{"formula": "monocalcium aluminate (CaAl2O4)", "sg": "P21/m", "case": "neutral Ca vacancy defect (Vac(Ca)), under calcium-rich conditions", "xc": "r2SCAN", "formation energy [eV]": 9.82}
{"formula": "AcAsO4", "sg": "P21/c", "case": "neutral O vacancy defect (Vac(O)), under oxygen-rich conditions", "xc": "r2SCAN", "formation energy [eV]": 2.75}
{"formula": "Mn2FeNbO6", "sg": "R3", "case": "neutral O vacancy defect (Vac(O)), under oxygen-rich conditions", "xc": "r2SCAN+U", "formation energy [eV]": 4.18}
{"formula": "copper dichromate (CuCr2O7)", "sg": "C2", "case": "neutral O vacancy defect (Vac(O)), under oxygen-rich conditions", "xc": "r2SCAN+U", "formation energy [eV]": 1.43}
{"formula": "BaSnSi3O9", "sg": "P-6c2", "case": "neutral O vacancy defect (Vac(O)), under oxygen-rich conditions", "xc": "r2SCAN", "formation energy [eV]": 5.35}
{"formula": "LiSi2BO6", "sg": "C2", "case": "neutral Si vacancy defect (Vac(Si)), under silicon-rich conditions", "xc": "r2SCAN", "formation energy [eV]": 12.95}
{"formula": "Pt3Cu2Zn", "sg": "P-3m1", "case": "neutral Zn vacancy defect (Vac(Zn)), under zinc-rich conditions", "xc": "r2SCAN", "formation energy [eV]": 2.57}
{"formula": "ScSiS3", "sg": "R-3", "case": "neutral Si vacancy, Si-rich", "xc": "r2SCAN", "formation energy [eV]": 3.44}